Calculated properties

[RPBE ΔSCF on r2SCAN+rVV10 geometries] Cu(111) (clean surface), surface Cu atom (bonded to 9 Cu, and to Cl of the adsorbate; level with the adsorbate-free surface's top heavy atom; one of 2 alike) beside intact adsorbed CCl4, coverage 1.14 per nm² (remark: its lab check passed, but had no case like this; at best metastable, as a reacted form is lower): binding energy of the Cu 2p3/2 photoemission line (zero at the Fermi level, calibrated using one measured line) = 932.63 eV, Cu 2p3/2 BE shift from the substrate signal = -0.18 eV
[PBEsol ΔSCF on r2SCAN+rVV10 geometries] bare Cu2O (111) substrate, surface Cu atom (bonded to O, and to O of the adsorbate; 0.6 Å below the adsorbate-free surface's top heavy atom) beside intact adsorbed acetic acid, coverage 0.81 per nm² (remark: its lab check passed, but had no case like this; another termination may be more stable; the surface is metastable, as it has a lower form; includes a rearrangement of the slab; its calibration, in a metal, may not carry over; less sure for a transition metal in a compound): BE(Cu 2p3/2) relative to E_vac of the surface prior to adsorption (single-line experimental calibration) = 937.67 eV